{"compound": "tetragonal Al₃NP₂", "space_group": "P4̄m2", "system": "ε = +3% along [001], all other strain components zero", "method": "hybrid DFT (HSE06)", "theoretical band-gap energy [eV]": 1.0}
{"compound": "rhombohedral MgCd₂InPd₆Si₂", "space_group": "R3m", "method": "PET-OMat-S (machine-learned potential)", "elastic constant C44 [GPa]": 35.03, "ω_max(Γ) of the simulation cell [cm-1]": 388.9, "ν (Hill average)": 0.342, "polycrystalline longitudinal sound velocity [km/s]": 4.547, "shear sound speed (polycrystalline) [km/s]": 2.230, "Debye temperature (elastic) [K]": 291.0}